| compound | symmetry | method | Cr atomic magnetic moment μ(Cr) [μ_B] |
|---|---|---|---|
| AlCrTiO₆ | #102 | r²SCAN+U | 1.14 |